Calculated properties

Q: What does DFT (r2SCAN) give for Y10Ge3Se7 [#12]?
A: The mean net atomic charge of Y from Bader analysis is 1.74 e, the mean net atomic charge of Ge from Bader analysis is -2.16 e and the mean net atomic charge of Se from Bader analysis is -1.56 e.

Task: estimate the r2SCAN+rVV10 result for C22H18Ag4N4O8 [P-1].
Answer: mean net atomic charge of Ag from Bader analysis 0.69 e, mean net atomic charge of C from Bader analysis 0.49 e, mean net atomic charge of O from Bader analysis -1.25 e, mean net atomic charge of N from Bader analysis -1.28 e and mean net atomic charge of H from Bader analysis 0.08 e

Q: What does DFT (r2SCAN) give for VCrC (vanadium chromium carbide) [#43]?
A: The mean net atomic charge of V from Bader analysis is 1.04 e, the mean net atomic charge of Cr from Bader analysis is 0.77 e and the mean net atomic charge of C from Bader analysis is -1.81 e.

Task: estimate the r2SCAN+rVV10 result for Bi3S4 (bismuth sulfide) [#12].
Answer: mean net atomic charge of Bi from Bader analysis 1.22 e and mean net atomic charge of S from Bader analysis -0.91 e